Computed values

* triclinic GaYI2Cl2 in P-1, biaxial ε_∥ = -2%, (001) plane: rVV10 theoretical smallest direct gap 1.619 eV
* Sr3PbTi2O9 in P-3m1: r2SCAN theoretical smallest direct gap 3.109 eV
* orthorhombic Al4B3P7 in Imm2, using the Al4B3As7 cell parameters: r2SCAN theoretical smallest direct gap 1.374 eV
* tetragonal In2Sr3O6 in I4/mmm, (001) in-plane biaxial strain of +1.5%, no out-of-plane cell relaxation: HSE06 theoretical smallest direct gap 2.855 eV